crystal; space group; case; theory; remark; result
HfZrO4; Pc; C on O's site next to C on O's site, polar orthorhombic phase, Hf and Zr in alternate (001) planes, charge -1, spin 1/2, on the O site with 2 Hf and 2 Zr at a mean 2.19 Å and the O site with 2 Hf and 2 Zr at a mean 2.19 Å, about C1 symmetry, nucleus: O with 2 Hf at 2.06 to 2.13 Å and 1 Zr at 2.16 Å, 4.56 Å from the atom with the most spin; DD-PBE0 on HSE06 geometries; this charge is never the stable one; "isotropic part of the ¹⁷O hyperfine tensor -6.46 MHz; ¹⁷O anisotropic hfi parameter (A∥ − a)/2 -1.22 MHz; C_Q(¹⁷O) 1.76 MHz; Voronoi atomic spin population ρ 0.008 electrons"
baddeleyite-type HfO2; -; Os-on-Hf substitution, charge +1, spin 3/2, about C1 symmetry, nucleus: O with 3 Hf at 2.06 to 2.13 Å, 2.77 Å from the atom with the most spin; r²SCAN on HSE06 geometries; in a test radical the isotropic part was over 25% off the all-electron value; "isotropic part of the ¹⁷O hyperfine tensor -4.91 MHz; ¹⁷O anisotropic hfi parameter (A∥ − a)/2 -2.08 MHz"
tetragonal SrTiO3; -; Os-on-Ti substitution, charge +1, spin 3/2, about C1 symmetry, nucleus: O with 2 Ti at 1.87 to 2.04 Å and 2 Sr at 2.69 to 2.70 Å, 4.3 Å from the atom with the most spin; PBEsol on HSE06 geometries; some of the distortion may be the host's own; "isotropic part of the ¹⁷O hyperfine tensor -0.26 MHz; ¹⁷O anisotropic hfi parameter (A∥ − a)/2 -0.66 MHz; C_Q(¹⁷O) -0.44 MHz; Voronoi atomic spin population ρ 0.011 electrons"
alpha-Al2O3; R-3c; Pt in an interstitial position, charge -1, spin 1/2, about C1 symmetry, nucleus: O with 3 Al at 1.81 to 1.94 Å and 1 Pt at 2.23 Å, 2.23 Å from the atom with the most spin; HSE06; this charge is never the stable one; "isotropic part of the ¹⁷O hyperfine tensor -104 MHz; ¹⁷O anisotropic hfi parameter (A∥ − a)/2 -24.3 MHz; C_Q(¹⁷O) 2.20 MHz; η_EFG 0.28; Voronoi atomic spin population ρ 0.141 electrons; PAW-sphere s spin population of the atom 0.012 electrons"
low quartz (SiO2); -; pair made of a Sn-on-Si substitution and an As-on-Si substitution, charge 0, spin 1/2, about C1 symmetry, nucleus: O with 1 As at 1.74 Å and 1 Sn at 1.93 Å, 1.74 Å from the atom with the most spin; DD-PBE0 on HSE06 geometries; this charge is never the stable one; "isotropic part of the ¹⁷O hyperfine tensor -10.0 MHz; ¹⁷O anisotropic hfi parameter (A∥ − a)/2 -5.09 MHz; C_Q(¹⁷O) -8.03 MHz; Voronoi atomic spin population ρ 0.024 electrons"
hexagonal La2O3; -; pair made of a Sr-on-La substitution and an Al-on-La substitution, charge 0, spin 1/2, about C1 symmetry, nucleus: O with 4 La at 2.38 to 2.47 Å, 2.91 Å from the atom with the most spin; PBEsol on HSE06 geometries; a lower, rearranged state exists; "isotropic part of the ¹⁷O hyperfine tensor -3.31 MHz; ¹⁷O anisotropic hfi parameter (A∥ − a)/2 -9.70 MHz; C_Q(¹⁷O) -1.32 MHz; Voronoi atomic spin population ρ 0.062 electrons"
monoclinic ZrO2; P21/c; Ir on Zr's site, charge -2, spin 1/2, about C1 symmetry, nucleus: O with 1 Ir at 1.93 Å and 2 Zr at 2.03 to 2.14 Å, 1.93 Å from the atom with the most spin; PBEsol on HSE06 geometries; this charge is never the stable one; "isotropic part of the ¹⁷O hyperfine tensor -1.61 MHz; ¹⁷O anisotropic hfi parameter (A∥ − a)/2 -18.6 MHz; C_Q(¹⁷O) -3.08 MHz; Voronoi atomic spin population ρ 0.125 electrons"
MgO; Fm-3m; Sc on Mg's site next to a vacancy of Mg, charge 0, spin 1/2, about Cs symmetry, nucleus: O with 6 Mg at 2.08 to 2.14 Å, 2.93 Å from the atom with the most spin; PBEsol on HSE06 geometries; HSE06, which gave the structure, may spread the hole too far; "isotropic part of the ¹⁷O hyperfine tensor -1.48 MHz; ¹⁷O anisotropic hfi parameter (A∥ − a)/2 -6.80 MHz; C_Q(¹⁷O) -0.79 MHz; Voronoi atomic spin population ρ 0.042 electrons"
bixbyite In2O3; Ia-3; Be on In's site, charge 0, spin 1/2, on the In site with 6 O at a mean 2.19 Å, about C1 symmetry, nucleus: O with 3 In at 2.18 to 2.25 Å, with the most spin; DD-PBE0 on HSE06 geometries; a lower, rearranged state exists; "isotropic part of the ¹⁷O hyperfine tensor -48.5 MHz; ¹⁷O anisotropic hfi parameter (A∥ − a)/2 -126 MHz; C_Q(¹⁷O) -12.9 MHz; Voronoi atomic spin population ρ 0.855 electrons"
beta-Ga2O3; C2/m; pair made of a S-on-O substitution and a Fe-on-Ga substitution, charge +2, spin 5/2, on the O site with 3 Ga at a mean 1.91 Å and the Ga site with 6 O at a mean 2.00 Å, about C1 symmetry, nucleus: O with 3 Ga at 1.88 to 2.11 Å and 1 Fe at 1.95 Å, 1.95 Å from the atom with the most spin; HSE06; -; "isotropic part of the ¹⁷O hyperfine tensor -11.6 MHz; ¹⁷O anisotropic hfi parameter (A∥ − a)/2 -3.59 MHz; C_Q(¹⁷O) -2.43 MHz; η_EFG 0.04; Voronoi atomic spin population ρ 0.140 electrons; PAW-sphere s spin population of the atom 0.007 electrons"
zinc-blende GaAs; -; pair made of a Si-on-Ga substitution and an O-on-As substitution, charge +1, spin 1/2, about C1 symmetry, nucleus: O with 1 Si at 1.62 Å and 1 Ga at 1.98 Å, part of the defect, 3.08 Å from the atom with the most spin; HSE06; this charge is never the stable one; "isotropic part of the ¹⁷O hyperfine tensor -87.8 MHz; ¹⁷O anisotropic hfi parameter (A∥ − a)/2 -4.47 MHz; C_Q(¹⁷O) -5.84 MHz; η_EFG 0.34; Voronoi atomic spin population ρ 0.074 electrons; PAW-sphere s spin population of the atom 0.010 electrons"
anatase TiO2; I41/amd; Ni on Ti's site, charge -1, spin 1/2, about D2d symmetry, nucleus: O with 1 Ni at 1.85 Å and 2 Ti at 1.95 Å, 1.85 Å from the atom with the most spin, mean of 2 alike; PBEsol on HSE06 geometries; -; "isotropic part of the ¹⁷O hyperfine tensor -7.27 MHz; ¹⁷O anisotropic hfi parameter (A∥ − a)/2 1.75 MHz; C_Q(¹⁷O) -4.90 MHz; Voronoi atomic spin population ρ -0.020 electrons"
cubic Y2O3; Ia-3; Al-on-Y substitution, charge -1, spin 1/2, on the Y site with 6 O at a mean 2.28 Å, about C1 symmetry, nucleus: O with 4 Y at 2.22 to 2.31 Å, 4.2 Å from the atom with the most spin; r²SCAN on HSE06 geometries; in a test radical the isotropic part was over 25% off the all-electron value; "isotropic part of the ¹⁷O hyperfine tensor -19.7 MHz; ¹⁷O anisotropic hfi parameter (A∥ − a)/2 -3.85 MHz"
zircon-type ZrSiO4; -; pair made of H in an interstitial position and a P-on-Si substitution, charge -1, spin 1/2, about C1 symmetry, nucleus: O with 1 Si at 1.61 Å and 2 Zr at 2.20 to 2.22 Å, 2.22 Å from the atom with the most spin; HSE06; this charge is never the stable one; "isotropic part of the ¹⁷O hyperfine tensor 5.86 MHz; ¹⁷O anisotropic hfi parameter (A∥ − a)/2 -1.49 MHz; Voronoi atomic spin population ρ 0.035 electrons; PAW-sphere s spin population of the atom -0.001 electrons"
rutile SnO2; -; Ni-on-Sn substitution, charge -1, spin 3/2, about D2h symmetry, nucleus: O with 3 Sn at 2.06 to 2.07 Å, 4.65 Å from the atom with the most spin, mean of 2 alike; PBEsol on HSE06 geometries; the ground state is unsure; "isotropic part of the ¹⁷O hyperfine tensor -3.79 MHz; ¹⁷O anisotropic hfi parameter (A∥ − a)/2 -0.65 MHz; C_Q(¹⁷O) 6.52 MHz; Voronoi atomic spin population ρ 0.013 electrons"
hexagonal GeO2; -; pair made of an Y-on-Ge substitution and a F-on-O substitution, charge -1, spin 1/2, about C1 symmetry, nucleus: O with 1 Ge at 1.69 Å and 1 Y at 2.09 Å, 3.38 Å from the atom with the most spin; DD-PBE0 on HSE06 geometries; this charge is never the stable one; "isotropic part of the ¹⁷O hyperfine tensor -16.1 MHz; ¹⁷O anisotropic hfi parameter (A∥ − a)/2 -1.29 MHz; C_Q(¹⁷O) -6.47 MHz; Voronoi atomic spin population ρ 0.023 electrons"
InGaZnO4; P2/m; W on In's site, Ga and Zn ordered in rows, charge +2, spin 1/2, on the In site with 6 O at a mean 2.19 Å, about Ci symmetry, nucleus: O with 1 Ga at 2.03 Å, 1 W at 2.04 Å and 2 In at 2.29 to 2.30 Å, 2.04 Å from the atom with the most spin, mean of 2 alike; PBEsol on HSE06 geometries; sensitive to the k-mesh; "isotropic part of the ¹⁷O hyperfine tensor -8.12 MHz; ¹⁷O anisotropic hfi parameter (A∥ − a)/2 -2.97 MHz; C_Q(¹⁷O) 1.25 MHz; Voronoi atomic spin population ρ 0.036 electrons"
hafnon (HfSiO4); -; pair made of a Si-on-Hf antisite and a Si-on-Hf antisite, charge +3, spin 3/2, about C1 symmetry, nucleus: O with 1 Si at 1.71 Å and 1 Hf at 2.33 Å, 3.05 Å from the atom with the most spin; DD-PBE0 on HSE06 geometries; -; "isotropic part of the ¹⁷O hyperfine tensor -17.9 MHz; ¹⁷O anisotropic hfi parameter (A∥ − a)/2 -43.4 MHz; C_Q(¹⁷O) -14.4 MHz; Voronoi atomic spin population ρ 0.895 electrons"